{"compound": "triclinic Cu5InSi2Se8", "space_group": "P1", "method": "r2SCANh", "mean atomic volume [Å³/atom]": 22}
{"compound": "orthorhombic NaSrHO", "space_group": "Amm2", "method": "r2SCAN", "calculated density [g/cc]": 3.31, "energy relative to the most stable decomposition products [meV/atom]": 40, "cohesive energy [eV atom⁻¹]": 3.60}